First-principles data

Formula	Theory	αa (300 K) [×10⁻⁶ K⁻¹]	Linear thermal expansion coefficient αb at room temperature [×10⁻⁶ K⁻¹]	c-axis CTE at room temperature [×10⁻⁶ K⁻¹]
mullite-type Bi2Al4O9	DFT-r2SCAN	1.7	7.0	4.8